Crystal, Space group, System, Functional, Lowest optical phonon at the zone centre (negative if imaginary) [cm⁻¹]
LaNiGe2Sn, I4mm, on the lattice of LaPtGe2Sn, HSE06, 76.59
cubic NbIr3, "Pm-3m, #221", +3% [110] uniaxial strain, HSE06, 115.7
chalcopyrite silver gallium diselenide, -, pressurized to 3 GPa, HSE06, 19.87
tetragonal AgLi2PS4, "I-42m, #121", -, PBEsol, 50.03